{"formula": "tetragonal Cu4 Pt5 W1", "sg": "P4/mmm, tetragonal", "xc": "PET-OMat-S (machine-learned potential)", "enthalpy of formation [eV atom⁻¹]": -0.18}
{"formula": "tetragonal As1 Cu1 O4", "sg": "I41md, tetragonal", "xc": "r2SCAN meta-GGA", "lattice parameter a [Å]": 6.314, "unit-cell edge length c [Å]": 5.744, "crystal density [g cm⁻³]": 5.873, "average nearest-neighbor distance [Å]": 1.820, "shortest interatomic distance [Å]": 1.796}
{"formula": "orthorhombic Ba1 Ni2 O8 Sr3", "sg": "Amm2, orthorhombic", "xc": "DFT (PBEsol)", "mean density of states in a window of roughly ±0.4 eV centred on EF [states/eV per atom]": 0.931, "DOS spin polarization near EF [%]": -25.57, "largest local spin magnetic moment μ_spin [μ_B]": 0.303, "mixing energy relative to Ba2NiO4 and Sr2NiO4 in the I4/mmm structure [meV per atom]": 8.240}
{"formula": "tetragonal Se1 Si1 Y2 (110) surface", "sg": "I41/amd, tetragonal", "case": "8.1 Å thick", "xc": "r2SCAN meta-GGA", "γ_surf [J m⁻²]": 1.35}
{"formula": "tetragonal Au2 In1 Tm2", "sg": "P4/mbm, tetragonal", "xc": "DFT (PBEsol)", "cell volume per atom [Å3/atom]": 22.8}
{"formula": "tetragonal Te1 Ti1", "sg": "P4/nmm, tetragonal", "case": "2D sheet, 4-layer slab", "xc": "r2SCAN meta-GGA", "workfunction [eV]": 3.83}
{"formula": "trigonal Mn1 Se1 Te1", "sg": "P3m1, trigonal", "case": "2D sheet, 2-layer slab", "xc": "r2SCAN+rVV10", "calculated bandgap energy [eV]": 0.00}
{"formula": "tetragonal Nb2 Si2 Ta1", "sg": "P4/mbm, tetragonal", "xc": "PET-OMAD-S (machine-learned potential)", "lowest zone-center optical phonon frequency (negative if imaginary) [cm^-1]": 91.72}
{"formula": "tetragonal Al1 Ni8", "sg": "I4/mmm, tetragonal", "case": "v_Ni^0 center (next to 2 Al and 10 Ni), cell size N_atoms = 27", "xc": "HISS", "net spin magnetic moment per cell [μ_B]": 17.35, "largest local spin magnetic moment μ_spin [μ_B]": 0.929}
{"formula": "orthorhombic Li1 O3 Ru1 (100) surface", "sg": "Pnma, orthorhombic", "case": "10.3 Å thick", "xc": "DFT-LDA", "remark": "doubtful: it includes the strain energy of another functional's geometry", "γ_surf [J m⁻²]": 1.61}
{"formula": "Hg4S2SeTe", "sg": "Pmm2", "case": "neutral Hg-on-Te antisite, 32-atom cell, from the pure elements", "xc": "SevenNet-0 (machine-learned potential)", "E_form [eV]": 0.67}
{"formula": "Sc4Zr", "sg": "I4/m", "case": "(110) surface, 5.1 Å film", "xc": "DFT (PBEsol)", "mean density of states in a window of roughly ±0.2 eV centred on EF [states/eV per atom]": 2.152}
{"formula": "hexagonal HgO", "xc": "OFR2", "calculated largest spacing between adjacent energy levels near the Fermi level [eV]": 1.354, "calculated energy separation between the highest filled and lowest empty states [eV]": 1.354, "experiment": "HgO (Pnma): band gap = 2.2 eV"}
{"formula": "Nb2CoSi2", "sg": "C2/m", "xc": "vdW-DF3-opt1", "mean density of states in a window of roughly ±0.2 eV centred on EF [states/eV per atom]": 0.550}
{"formula": "rhombohedral Ag1 Al6", "sg": "R-3m, rhombohedral", "case": "Li_Ag center, 1/4 substitution", "xc": "DFT (PBEsol)", "mean density of states in a window of roughly ±0.4 eV centred on EF [states/eV per atom]": 0.347}
{"formula": "Hf2VN3", "sg": "P-3m1", "case": "Ta substituting for V, 1 in 4", "xc": "PET-OMAD-S (machine-learned potential)", "substitution energy [eV]": 0.00}